Simulation summary

We ran HSE06 on isolated H adatom on an unsupported SnO monolayer (remark: the defect holds the carrier little better than the perfect sheet does; an unsure charge correction; such values missed their lab check) and found that its (−/2−) double acceptor level above the valence band is 4.53 eV, its (−/2−) double acceptor level below the conduction band is -0.54 eV and its vacuum-referenced (-1/-2) charge transition level is -1.57 eV.
We ran dielectric-dependent range-separated hybrid r2SCAN on substitutional Mg on the Mo site in freestanding 2H-MoTe2 monolayer (remark: such values missed their lab check) and found that its (+/0) donor level above the valence band is 0.18 eV, its (+/0) donor level below the conduction band is 1.72 eV, its vacuum-referenced (+1/0) charge transition level is -5.22 eV, its (0/−) acceptor level above the valence band is 0.83 eV, its (0/−) acceptor level below the conduction band is 1.07 eV and its vacuum-referenced (0/-1) charge transition level is -4.57 eV.